Computed values

According to r2SCAN, Al12Ba3S20 [P2_1] has an E_f of -1.48 eV per atom.